Simulation summary

| Formula | Symmetry | Case | Method | Remark | Calculated reference band gap, defect-free bulk [eV] |
|---|---|---|---|---|---|
| cadmium(II) sulfide | P6_3mc, #186 | IDB* inversion domain boundary on (10-10), 3% compressive strain normal to the plane, including the work done against the constant normal stress, periodic repeat of 28 Å | DFT (r2SCAN) | not checked against measurements | 1.630 |
| indium monophosphide | P6_3mc, #186 | extrinsic (extra-plane) stacking fault on (0001), spacing between periodic images d = 51 Å | HSE06 on r2SCAN geometries | - | 1.416 |
| zinc monoselenide | F-43m, #216 | coherent twin boundary with (111) as the twin plane, rotational twin, 3% compressive strain normal to the plane, including the work against the corresponding constant stress, periodic images 35 Å apart | DFT (r2SCAN) | not checked against measurements | 1.872 |
| gallium mononitride | F-43m, #216 | three-layer (111) twin lamella, both faces combined, in a supercell with a 55 Å repeat | TASK on r2SCAN geometries | not checked against measurements | 2.884 |
| carborundum | P6_3mc, #186 | single Shockley stacking fault (1SSF) (4,2) on the (0001) plane, 6H structure, Zhdanov numbers read going to the Si-terminated face, +2% in-plane biaxial strain (tension positive), distance between periodic fault images 45 Å | HSE06 on r2SCAN geometries | not checked against measurements | 2.824 |
| ZnS | F-43m | shifted antiphase boundary on (110), after sliding sideways from the ideal structure, repeated every 31 Å | HSE06 on r2SCAN geometries | not checked against measurements | 3.376 |